When the MgxZn1−xO (x = 0.1875)–Mg0.125Cd0.125Zn0.75O heterointerface grown on ZnO(10−10) is calculated with HSE06 + SOC, the electron barrier from Mg0.1875Zn0.8125O into Mg0.125Cd0.125Zn0.75O is -0.348 eV, the theoretical energy gap of Mg0.1875Zn0.8125O is 2.844 eV and the theoretical energy gap of Mg0.125Cd0.125Zn0.75O is 2.423 eV. We ran HSE06 + SOC on the ZnSe1−xTex (x = 0.0625)–HgxZn1−xS (x = 0.625) heterointerface grown on ZnSe0.9375Te0.0625(001) and found that its electron barrier from ZnSe0.9375Te0.0625 into Hg0.625Zn0.375S is -1.216 eV, its hole barrier from ZnSe0.9375Te0.0625 into Hg0.625Zn0.375S is 0.260 eV, its theoretical energy gap of ZnSe0.9375Te0.0625 is 2.180 eV and its theoretical energy gap of Hg0.625Zn0.375S is 1.224 eV. We ran HSE06 + SOC on the InxAl1−xP (x = 0.0625)–AlxGa1−xP (x = 0.375) heterointerface grown on GaP(001) and found that its electron barrier from In0.0625Al0.9375P into Al0.375Ga0.625P is 0.348 eV, its hole barrier from In0.0625Al0.9375P into Al0.375Ga0.625P is -0.283 eV, its theoretical energy gap of In0.0625Al0.9375P is 2.150 eV and its theoretical energy gap of Al0.375Ga0.625P is 2.215 eV. We ran HSE06 + SOC on the GaAs1−xSbx (x = 0.375)–AlAs1−xSbx (x = 0.375) heterointerface grown on InP(001) and found that its electron barrier from GaAs0.625Sb0.375 into AlAs0.625Sb0.375 is 0.404 eV, its hole barrier from GaAs0.625Sb0.375 into AlAs0.625Sb0.375 is 0.481 eV, its theoretical energy gap of GaAs0.625Sb0.375 is 0.637 eV and its theoretical energy gap of AlAs0.625Sb0.375 is 1.523 eV. We ran HSE06 + SOC on the Zn0.6875Mg0.3125S0.125Te0.875–In0.125Al0.5Ga0.375Sb heterointerface grown on GaSb(110) (remark: this method failed a lab check: barrier for electrons) and found that its electron barrier from Zn0.6875Mg0.3125S0.125Te0.875 into In0.125Al0.5Ga0.375Sb is -0.088 eV. We ran HSE06 + SOC on the Ge–Si0.28125Ge0.65625Sn0.0625 heterointerface grown on Si0.25Ge0.75(001) and found that its electron barrier from Ge into Si0.28125Ge0.65625Sn0.0625 is -0.043 eV, its hole barrier from Ge into Si0.28125Ge0.65625Sn0.0625 is 0.148 eV, its theoretical energy gap of Ge is 0.704 eV and its theoretical energy gap of Si0.28125Ge0.65625Sn0.0625 is 0.808 eV. We ran a dielectric-dependent hybrid + SOC on the β-Ga2O3–β-AlxIn1−xGaO3 (x = 0.75) heterointerface grown on β-Al1.25In0.5Ga0.25O3(−201) and found that its electron barrier from β-Ga2O3 into β-Al0.75In0.25GaO3 is 0.561 eV, its theoretical energy gap of β-Ga2O3 is 4.957 eV and its theoretical energy gap of β-Al0.75In0.25GaO3 is 5.436 eV. When the PbZrxSn1−xO3 (x = 0.25)–YInO3 heterointerface grown on PbZr0.25Sn0.75O3(001) is calculated with a dielectric-dependent hybrid + SOC (remark: this method failed a lab check: barrier for electrons), the electron barrier from PbZr0.25Sn0.75O3 into YInO3 is 0.393 eV. We ran HSE06 + SOC on the InAs1−xPx (x = 0.625)–In0.9375Al0.0625As0.25P0.75 heterointerface grown on InP(001) and found that its electron barrier from InAs0.375P0.625 into In0.9375Al0.0625As0.25P0.75 is 0.144 eV, its hole barrier from InAs0.375P0.625 into In0.9375Al0.0625As0.25P0.75 is 0.125 eV, its theoretical energy gap of InAs0.375P0.625 is 0.956 eV and its theoretical energy gap of In0.9375Al0.0625As0.25P0.75 is 1.225 eV. When the AlP1−xSbx (x = 0.3125)–GaAs1−xPx (x = 0.25) heterointerface grown on GaAs(001) is calculated with HSE06 + SOC, the electron barrier from AlP0.6875Sb0.3125 into GaAs0.75P0.25 is 0.180 eV, the hole barrier from AlP0.6875Sb0.3125 into GaAs0.75P0.25 is -0.098 eV, the theoretical energy gap of AlP0.6875Sb0.3125 is 1.424 eV and the theoretical energy gap of GaAs0.75P0.25 is 1.506 eV. We ran HSE06 + SOC on the InxGa1−xAs (x = 0.25)–InAs1−xPx (x = 0.6875) heterointerface grown on InP(110) and found that its electron barrier from In0.25Ga0.75As into InAs0.3125P0.6875 is 0.224 eV, its hole barrier from In0.25Ga0.75As into InAs0.3125P0.6875 is 0.287 eV, its theoretical energy gap of In0.25Ga0.75As is 0.532 eV and its theoretical energy gap of InAs0.3125P0.6875 is 1.043 eV. When the AlxGa1−xP (x = 0.8125)–AlAs1−xPx (x = 0.625) heterointerface grown on Al0.8125Ga0.1875P(110) is calculated with HSE06 + SOC, the electron barrier from Al0.8125Ga0.1875P into AlAs0.375P0.625 is -0.100 eV, the hole barrier from Al0.8125Ga0.1875P into AlAs0.375P0.625 is -0.246 eV, the theoretical energy gap of Al0.8125Ga0.1875P is 2.244 eV and the theoretical energy gap of AlAs0.375P0.625 is 1.897 eV.